Task: estimate the r2SCAN on HSE06 geometries result for a pair made of a Li-for-Ga substitution and an As-for-N substitution (Li_Ga–As_N) in wurtzite GaN [P6₃mc] (charge -1, spin 1/2, about C3v symmetry, nucleus: Ga with 4 N at 1.90 to 1.97 Å and 1 Li at 2.64 Å, 4.64 Å from the atom with the most spin, mean of 3 alike) (remark: the isotropic part lacks core polarization; in a test radical the isotropic part was over 25% off the all-electron value).
Answer: isotropic ⁶⁹Ga hyperfine coupling a -0.40 MHz and axial ⁶⁹Ga hyperfine coupling b (A∥ = a + 2b) 3.60 MHz